Computed values

| Compound | Symmetry | Functional | Result |
|---|---|---|---|
| LiGaSeS | Cc | r2SCAN | shortest Ga–S distance 2.29 angstrom; shortest Ga–Se distance 2.40 angstrom; shortest Li–S distance 2.43 angstrom |
| BiGa3(BO3)4 | R32 | r2SCAN | shortest B–O distance 1.37 angstrom; shortest Ga–O distance 1.93 angstrom; shortest Bi–O distance 2.39 angstrom |